Calculations on Pb2Cd2SeSTe2 (Pm) with HSE06 yield a volumetric mass density of 7.423 g/cc, an average nearest-neighbour interatomic distance of 2.882 Å, a cell length a of 7.403 Å, a unit-cell edge length b of 4.287 Å, a cell length c of 7.487 Å and a lattice parameter β (conventional cell) of 108.8 degrees.
With PET-OMAD-S (machine-learned potential), we obtain for HfSn2 (No. 139) a volume of 22.0 Å3/atom.
With r2SCAN, we obtain for MgAs2 (No. 33) a volumetric mass density of 3.583 g/cc, an average nearest-neighbour interatomic distance of 2.472 Å, a cell length a of 10.26 Å, a unit-cell edge length b of 5.616 Å, a cell length c of 5.605 Å and an average distance between As and its 4 nearest neighbours of 2.535 Å.
With PBEsol, we obtain for LaCd2SnGe (No. 107) a lowest zone-centre optic mode frequency (negative when imaginary) of 62.96 cm^-1, a basal-plane ρe-ph at 300 K of 33.73 μΩ·cm, a phonon resistivity ρph parallel to c at T = 300 K of 19.81 μΩ·cm, a dimensionless electron–phonon coupling λel-ph of 0.483 and an electron mean free path at 300 K of 7.897 nm.
Calculations on Co4NbV3 (I4/mmm) with HSEsol yield a lowest zone-centre optic mode frequency (negative when imaginary) of 77.48 cm^-1.
Calculations on hexagonal InGaO3 (P63/mmc) (-2.25% uniaxial strain along [11-20]) with r2SCAN (remark: without LO-TO splitting) yield an ω_max(Γ) of 673 cm^-1.
Calculations on La2AlSbTe6 (No. 8) with MACE-MPA-0+D3(BJ) (machine-learned potential) (remark: without LO-TO splitting) yield an ω_max(Γ) of 231 cm^-1.
With r2SCAN, we obtain for Sr3InO (Pm-3m) (-1% biaxial strain in the (001) plane) a lowest zone-centre optic mode frequency (negative when imaginary) of 85.25 cm^-1, a basal-plane ρe-ph at 300 K of 63.41 μΩ·cm, a phonon resistivity ρph parallel to c at T = 300 K of 71.33 μΩ·cm, a dimensionless electron–phonon coupling λel-ph of 0.439 and an electron mean free path at 300 K of 4.377 nm.
With PBEsol, we obtain for LaIrCu (No. 187) a ρ0λ averaged over transport directions of 16.13 10⁻¹⁶ Ω m², a (ρλ)_ab of 13.56 10⁻¹⁶ Ω m², a c-axis resistivity–mean free path product of 25.98 10⁻¹⁶ Ω m², a Voigt-Reuss-Hill Poisson ratio ν_VRH of 0.400, a polycrystalline P-wave velocity of 3.647 km s⁻¹ and a transverse sound velocity vt of the polycrystalline aggregate of 1.491 km s⁻¹.
Calculations on ReSeTe (Pm) with LDA (remark: doubtful: it includes the strain energy of another functional's geometry) yield a formation energy from the elements of -0.06 eV atom⁻¹.
Calculations on Ga2Ge2O7 (No. 227) with PBEsol yield a Voigt-Reuss-Hill Poisson ratio ν_VRH of 0.367, a polycrystalline P-wave velocity of 7.004 km s⁻¹, a transverse sound velocity vt of the polycrystalline aggregate of 3.212 km s⁻¹ and a Debye temperature derived from elastic moduli of 506.2 K.
With r2SCAN, we obtain for Ta4N3 (No. 139) a volume of 11.8 Å3/atom.